DFT results

| Crystal | Symmetry | Case | Theory | Result |
|---|---|---|---|---|
| YSc3Al2N6 | Cm | -1.5% [001] uniaxial strain, lateral dimensions fixed | GGA-PBE | theoretical band gap 0.54 eV |
| BaHfZn2 | P4/mmm | +2% axial strain in the [110] direction | GGA-PBEsol | average DOS within approximately ±0.2 eV of the Fermi level 0.657 states/eV per atom; longitudinal stress in uniaxial tension (+) or compression (−) 1.718 GPa |